{"compound": "gaseous Hf(SiCl3)(NMe2)3", "system": "name: tris(dimethylamido)(trichlorosilyl)hafnium", "method": "ωB97M-V//ωB97X-D3(BJ)", "cation energy change on optimisation from the neutral molecule's geometry (cation isomerises) [eV]": -1.02}
{"compound": "gaseous Zr(GeH3)Cl3", "system": "name: trichloro(germyl)zirconium", "method": "ωB97M-V//ωB97X-D3(BJ)", "cation energy change on optimisation from the neutral molecule's geometry (cation isomerises) [eV]": -0.72}
{"compound": "gaseous CoCp(PF3)", "system": "name: (cyclopentadienyl)(trifluorophosphine)cobalt", "method": "ωB97M-V//ωB97X-D3(BJ)", "remark": "a ground state's spin is unsure", "cation relaxation energy (E_relaxed − E_neutral geometry) [eV]": -0.41}
{"compound": "gaseous Y(allyl)3", "system": "name: tris(allyl)yttrium", "method": "ωB97M-V//ωB97X-D3(BJ)", "cation relaxation energy (E_relaxed − E_neutral geometry) [eV]": -0.44}
{"compound": "gaseous CrCp(CO)(NO)", "system": "name: carbonyl(cyclopentadienyl)(nitrosyl)chromium", "method": "ωB97M-V//ωB97X-D3(BJ)", "remark": "spin-contaminated; a ground state's spin is unsure", "cation relaxation energy (E_relaxed − E_neutral geometry) [eV]": -0.25}